When Ti–Mo–N glass (54 at.% Ti, 8 at.% Mo and 38 at.% N) is calculated with r2SCAN meta-GGA (remark: a learned potential made the glass), the density is 5.368 g/cm³, the mean coordination is 9.96, the mean bond length is 2.554 Å and the formation energy is -1.18 eV/atom.